First-principles data

When (H3O)UO2(PO4) (space group Pc) is calculated with r²SCAN+rVV10, the theoretical density is 4.14 g/cm3, the E<sub>compound</sub> − E<sub>competing</sub> phases is -19 meV per atom and the cohesive energy per atom is 5.24 eV atom⁻¹.
When NaBaBi (space group P-62m) is calculated with PBE, the theoretical density is 5.43 g/cm3, the E<sub>compound</sub> − E<sub>competing</sub> phases is -86 meV per atom and the cohesive energy per atom is 2.62 eV atom⁻¹.
We ran r²SCAN+D4 on C<sub>3</sub>O<sub>3</sub>N<sub>3</sub>Cl<sub>3</sub> (space group Cm) and found that its theoretical density is 2.00 g/cm3 and its E<sub>compound</sub> − E<sub>competing</sub> phases is 312 meV per atom.
When ordered Mg<sub>0.5</sub>Zn<sub>0.5</sub>O (space group R-3m) is calculated with r2SCAN, the theoretical density is 5.32 g/cm3.
When CsSrCl<sub>3</sub> (space group Imma) is calculated with PBE, the theoretical density is 2.96 g/cm3, the E<sub>compound</sub> − E<sub>competing</sub> phases is -15 meV per atom and the cohesive energy per atom is 3.68 eV atom⁻¹.
We ran r²SCAN+rVV10 on NbTe<sub>2</sub>IBr<sub>5</sub> (space group P-1) and found that its theoretical density is 4.84 g/cm3 and its cohesive energy per atom is 2.94 eV atom⁻¹.
We ran r2SCAN on Sr<sub>8</sub>NiSi (space group P4/nmm) and found that its theoretical density is 2.86 g/cm3 and its cohesive energy per atom is 2.51 eV atom⁻¹.
When La<sub>2</sub>MgAl<sub>3</sub> (space group R-3m) is calculated with r2SCAN, the theoretical density is 4.51 g/cm3, the E<sub>compound</sub> − E<sub>competing</sub> phases is 0 meV per atom, the cohesive energy per atom is 3.84 eV atom⁻¹ and the electronic DOS g(E<sub>F</sub>) is 0.52 per eV per atom.
When elpasolite Cs<sub>2</sub>NaCeBr<sub>6</sub> is calculated with r²SCAN+rVV10, the theoretical density is 4.06 g/cm3, the E<sub>compound</sub> − E<sub>competing</sub> phases is 9 meV per atom and the cohesive energy per atom is 3.68 eV atom⁻¹.
When KInTe<sub>2</sub> (space group I4/mcm) is calculated with r²SCAN+rVV10, the theoretical density is 5.01 g/cm3, the E<sub>compound</sub> − E<sub>competing</sub> phases is -95 meV per atom and the cohesive energy per atom is 3.03 eV atom⁻¹.
When BiCdSe<sub>2</sub>Cl (space group Pnma) is calculated with r²SCAN+D3, the theoretical density is 6.59 g/cm3 and the E<sub>compound</sub> − E<sub>competing</sub> phases is -4 meV per atom.
When CuCrCl<sub>4</sub> (space group P4/mmm) is calculated with r2SCAN, the theoretical density is 2.18 g/cm3, the E<sub>compound</sub> − E<sub>competing</sub> phases is 344 meV per atom and the cohesive energy per atom is 2.97 eV atom⁻¹.
When Rb<sub>3</sub>NiO<sub>2</sub>(O<sub>2</sub>)<sub>2</sub> (space group P-1) is calculated with r²SCAN+U, the theoretical density is 3.45 g/cm3 and the E<sub>compound</sub> − E<sub>competing</sub> phases is 25 meV per atom.
When CsCuTe4 (space group P212121) is calculated with r²SCAN+rVV10, the theoretical density is 5.22 g/cm3, the E<sub>compound</sub> − E<sub>competing</sub> phases is 47 meV per atom and the cohesive energy per atom is 2.85 eV atom⁻¹.
When Cs4AgCl5 (space group Amm2) is calculated with r²SCAN+rVV10, the theoretical density is 4.23 g/cm3, the E<sub>compound</sub> − E<sub>competing</sub> phases is 26 meV per atom and the cohesive energy per atom is 3.27 eV atom⁻¹.
When Fe<sub>2</sub>Ru(CN)<sub>6</sub> (space group P-31m) (nonmagnetic calculation) is calculated with r2SCAN, the theoretical density is 3.40 g/cm3 and the cohesive energy per atom is 5.63 eV atom⁻¹.
When KTl<sub>2</sub>AuO<sub>2</sub> (space group Pnnm) is calculated with rev-vdW-DF2, the theoretical density is 8.05 g/cm3 and the E<sub>compound</sub> − E<sub>competing</sub> phases is 68 meV per atom.
When PdPtAu (space group P4/nmm) is calculated with r2SCAN, the theoretical density is 17.36 g/cm3, the E<sub>compound</sub> − E<sub>competing</sub> phases is 17 meV per atom, the cohesive energy per atom is 4.44 eV atom⁻¹ and the electronic DOS g(E<sub>F</sub>) is 0.84 per eV per atom.
We ran r²SCAN+D4 on LaTeI (space group Pnma) and found that its theoretical density is 6.15 g/cm3 and its E<sub>compound</sub> − E<sub>competing</sub> phases is 80 meV per atom.
When chalcopyrite In<sub>0.5</sub>Al<sub>0.5</sub>As is calculated with r2SCAN, the theoretical density is 4.76 g/cm3, the E<sub>compound</sub> − E<sub>competing</sub> phases is 2 meV per atom and the cohesive energy per atom is 3.44 eV atom⁻¹.
When RbAlF<sub>4</sub> (space group P-4) is calculated with PBE, the theoretical density is 2.69 g/cm3, the E<sub>compound</sub> − E<sub>competing</sub> phases is 22 meV per atom and the cohesive energy per atom is 4.79 eV atom⁻¹.
We ran r²SCAN+rVV10 on Lu<sub>2</sub>TeO<sub>6</sub> (space group P321) and found that its theoretical density is 8.17 g/cm3, its E<sub>compound</sub> − E<sub>competing</sub> phases is -78 meV per atom and its cohesive energy per atom is 6.01 eV atom⁻¹.
We ran r2SCAN on Li2Hg2O3 (space group Fmm2) (no spin) and found that its theoretical density is 7.37 g/cm3 and its cohesive energy per atom is 2.93 eV atom⁻¹.
When U<sub>3</sub>Pt<sub>7</sub> (space group I4/mmm) is calculated with r2SCAN, the theoretical density is 18.18 g/cm3, the E<sub>compound</sub> − E<sub>competing</sub> phases is 8 meV per atom, the cohesive energy per atom is 6.54 eV atom⁻¹ and the electronic DOS g(E<sub>F</sub>) is 0.75 per eV per atom.